DFT results

Calculations on Pd2NiHf6 (space group I4/mcm) with GGA-PBE yield a formation energy of -0.4 eV/atom. Calculations on Ir2Mg (space group Fd-3m) with r²SCAN yield a density of 13.84 g/cm³, an energy above competing phases of 111 meV/atom, a cohesive energy of 5.54 eV/atom and a states at Fermi level of 0.49 per eV per atom.